First-principles data

[optB88-vdW] cubic TaRhCu4 [F-43m]: E_form = -0.1 eV per atom
[DFT-HSE06] tetragonal Na2PbSiSe4 [I-42m]: E_form = -0.8 eV per atom
[DFT-r2SCAN] orthorhombic In2TeSe [Fmmm]: E_form = -0.5 eV per atom
[MS-PBEl] VSn2Se6 [C2/m] (remark: doubtful: it includes the strain energy of another functional's geometry): E_form = -0.4 eV per atom
[r2SCAN-L] Mn2CoPb [F-43m]: E_form = 0.3 eV per atom
[PET-OMat-S (machine-learned potential)] rhombohedral Sr4CoAg3 [R-3m] (remark: not the ground state): E_form = 0.0 eV per atom
[DFT-HSE06] tetragonal MoIrRh3Ni3 [P-4m2]: E_form = 0.1 eV per atom
[DFT-r2SCAN] K5AgO2Te [P4/mmm]: E_form = -1.2 eV per atom
[DFT-r2SCAN] orthorhombic Ag2HgSnS2Se2 [Amm2]: E_form = -0.3 eV per atom
[revTPSS] trigonal Fe3Co2Pd [P-3m1] (remark: doubtful: it includes the strain energy of another functional's geometry): E_form = 0.0 eV per atom
[DFT-PBEsol] trigonal Ca2Ni3CuSnSi [P3m1]: E_form = -0.4 eV per atom
[r2SCAN+D3(BJ)] VTeS [P2/m], spins ferromagnetic: E_form = -0.8 eV per atom
[TM] Li2InBiBr6 [R-3]: E_form = -1.2 eV per atom
[r2SCAN+rVV10] rhombohedral Pd2Te3 [R-3m]: E_form = -0.3 eV per atom
[MACE-MPA-0 (machine-learned potential)] rhombohedral MgZnIn4Se8 [R3m]: E_form = -0.6 eV per atom
[DFT-HSE06] monoclinic FePd4Pt4 [C2/m] (remark: doubtful: it includes the strain energy of another functional's geometry): E_form = -0.2 eV per atom